First-principles data

F impurity at the fcc Rh Σ9 (114)[1-10] symmetric tilt GB, solute coverage 0.82 atoms/nm² / DFT (PBEsol) (remark: the same calculation in r2SCAN missed its lab check) / segregation energy from its most stable site in bulk Rh (negative if bound) (most stable site) -0.88 eV
Cu diffusion along the coincidence interface of Rh(111) with N-terminated TiN(111), matched at 16:13 surface cells, rotated by 13.9°, TiN strained by -0.4% and -0.4% / DFT (r2SCAN) (remark: this method missed its lab check; an idealized interface) / segregation energy from its most stable site in bulk Rh (negative if bound) -0.49 eV
interphase-boundary diffusion of In along coincidence-matched Rh(111)/O-terminated α-quartz SiO₂(0001), 13:4 surface unit cells, twist angle 13.9°, in-plane strain in SiO₂ of -1.5% and -1.5% / DFT (r2SCAN) (remark: this method missed its lab check; an idealized interface; metastable, as the host can rebuild around the defect) / segregation energy from its most stable site in bulk Rh (negative if bound) -1.15 eV
ruthenium interfacial diffusion at the coincidence-lattice interface of Rh(111) against Al-terminated Al₂O₃(0001) in its α phase, 3:1 surface unit cells, twist angle 30°, in-plane strain in Al₂O₃ of -2.2% and -2.2% / DFT (PBEsol) (remark: the same calculation in r2SCAN missed its lab check; an idealized interface; not relaxed in its magnetic state; the cell's two interfaces act on each other across the thin layer) / segregation energy from its most stable site in bulk Rh (negative if bound) -0.11 eV